Computed values

We ran HSE on N on O's site next to interstitial H in α-SnO in P4/nmm and found that its pair binding energy for (N<sub>O</sub>-H<sub>i</sub>) (q = 0) formed from N<sub>O</sub> (q = -1) + H<sub>i</sub> (q = +1) (energy cost of separating the pair) is 0.76 eV. We ran r²SCAN on the complex formed by an oxygen interstitial and a substitutional gallium impurity at the indium site in bixbyite diindium trioxide in Ia-3, #206 and found that its pair binding energy for (Ga<sub>In</sub>-O<sub>i</sub>) (q = +2) formed from Ga<sub>In</sub> (q = 0) + O<sub>i</sub> (q = +2) (energy cost of separating the pair) is 0.56 eV, its pair binding energy for (Ga<sub>In</sub>-O<sub>i</sub>) (q = +1) formed from Ga<sub>In</sub> (q = 0) + O<sub>i</sub> (q = +1) (energy cost of separating the pair) is 0.53 eV and its pair binding energy for (Ga<sub>In</sub>-O<sub>i</sub>) (q = 0) formed from Ga<sub>In</sub> (q = 0) + O<sub>i</sub> (q = 0) (energy cost of separating the pair) is 0.44 eV. We ran PBE0 on the complex formed by a substitutional germanium impurity at the aluminum site and a substitutional carbon impurity at the aluminum site in α-aluminum(III) oxide in R-3c, #167 (remark: C_Al–Ge_Al(-6) has rearranged away from the named sites; some electrons of C_Al–Ge_Al(-6) may be the host's own; C_Al–Ge_Al(-6) may not be converged; the host may rearrange around C_Al(-3); some electrons of Ge_Al(-3) may be the host's own) and found that its pair binding energy for (C<sub>Al</sub>-Ge<sub>Al</sub>) (q = -6) formed from C<sub>Al</sub> (q = -3) + Ge<sub>Al</sub> (q = -3) (energy cost of separating the pair) is 1.72 eV. We ran PBE0 on Ti on Hf's site next to Zr on Hf's site in HfO2 in Pca21 and found that its pair binding energy for (Ti<sub>Hf</sub>-Zr<sub>Hf</sub>) (q = +1) formed from Ti<sub>Hf</sub> (q = +1) + Zr<sub>Hf</sub> (q = 0) (energy cost of separating the pair) is 0.03 eV, its pair binding energy for (Ti<sub>Hf</sub>-Zr<sub>Hf</sub>) (q = 0) formed from Ti<sub>Hf</sub> (q = 0) + Zr<sub>Hf</sub> (q = 0) (energy cost of separating the pair) is 0.01 eV, its pair binding energy for (Ti<sub>Hf</sub>-Zr<sub>Hf</sub>) (q = -1) formed from Ti<sub>Hf</sub> (q = -1) + Zr<sub>Hf</sub> (q = 0) (energy cost of separating the pair) is 0.02 eV and its pair binding energy for (Ti<sub>Hf</sub>-Zr<sub>Hf</sub>) (q = -2) formed from Ti<sub>Hf</sub> (q = -2) + Zr<sub>Hf</sub> (q = 0) (energy cost of separating the pair) is 0.05 eV. When the complex formed by a substitutional magnesium impurity at the zirconium site and a substitutional chlorine impurity at the oxygen site in baddeleyite (zirconium(IV) oxide) is calculated with HSE, the pair binding energy for E<sub>F</sub> = E<sub>v</sub> + E<sub>g</sub>/2 (energy cost of separating the pair) is 1.66 eV, the pair binding energy for n-type limit, E<sub>F</sub> = E<sub>c</sub> (energy cost of separating the pair) is 1.22 eV and the pair binding energy for neutral defects (energy cost of separating the pair) is 4.68 eV. We ran HSE on the complex formed by a substitutional magnesium impurity at the boron site and a substitutional beryllium impurity at the boron site in hexagonal boron nitride (remark: Be_B–Mg_B(-1) has rearranged away from the named sites) and found that its pair binding energy for (Be<sub>B</sub>-Mg<sub>B</sub>) (q = -1) formed from Be<sub>B</sub> (q = -1) + Mg<sub>B</sub> (q = 0) (energy cost of separating the pair) is 0.74 eV. When the complex formed by a substitutional aluminum impurity at the zirconium site and a substitutional aluminum impurity at the zirconium site in hafnium zirconate in Pc, #7 (long-range-ordered alloy) is calculated with HSE (remark: the host may rearrange around Al_Zr–Al_Zr(0)), the pair binding energy for neutral defects (energy cost of separating the pair) is 1.40 eV. We ran HSE on the complex formed by an oxygen interstitial and a substitutional fluorine impurity at the oxygen site in hexagonal lanthanum sesquioxide (remark: F_O–O_i(-1) has rearranged away from the named sites) and found that its pair binding energy for (F<sub>O</sub>-O<sub>i</sub>) (q = -1) formed from F<sub>O</sub> (q = +1) + O<sub>i</sub> (q = -2) (energy cost of separating the pair) is 1.17 eV. When the complex formed by a substitutional nitrogen impurity at the arsenic site and a substitutional indium impurity at the gallium site in cubic gallium monoarsenide is calculated with HSE, the pair binding energy for (In<sub>Ga</sub>-N<sub>As</sub>) (q = 0) formed from In<sub>Ga</sub> (q = 0) + N<sub>As</sub> (q = 0) (energy cost of separating the pair) is 0.27 eV. We ran HSE on the complex formed by a phosphorus antisite on the indium site and a substitutional nitrogen impurity at the phosphorus site in zinc-blende indium monophosphide and found that its pair binding energy for p-type limit, E<sub>F</sub> = E<sub>v</sub> (energy cost of separating the pair) is -0.05 eV, its pair binding energy for E<sub>F</sub> = E<sub>v</sub> + E<sub>g</sub>/2 (energy cost of separating the pair) is 0.04 eV, its pair binding energy for n-type limit, E<sub>F</sub> = E<sub>c</sub> (energy cost of separating the pair) is 0.76 eV and its pair binding energy for neutral defects (energy cost of separating the pair) is 0.76 eV. When the complex formed by interstitial oxygen and a substitutional aluminum impurity at the silicon site in beta-trisilicon tetranitride is calculated with HSE (remark: the host may rearrange around O_i(-2)), the pair binding energy for E<sub>F</sub> = E<sub>v</sub> + E<sub>g</sub>/2 (energy cost of separating the pair) is -0.43 eV. We ran r²SCAN on the complex formed by interstitial oxygen and interstitial nitrogen in diamond cubic elemental silicon in Fd-3m, #227 and found that its pair binding energy for (N<sub>i</sub>-O<sub>i</sub>) (q = +1) formed from N<sub>i</sub> (q = +1) + O<sub>i</sub> (q = 0) (energy cost of separating the pair) is 1.86 eV and its pair binding energy for (N<sub>i</sub>-O<sub>i</sub>) (q = -1) formed from N<sub>i</sub> (q = -1) + O<sub>i</sub> (q = 0) (energy cost of separating the pair) is 1.14 eV.